Calculated properties

- CPH6F, 2D form: PW91 (remark: doubtful) conduction-band effective mass 0.75 m_e
- Al1 Nb1 O6 Pb2 (P4/mmm, no. 123): PBEsol (remark: without LO-TO splitting) ω_max(Γ) 716 1/cm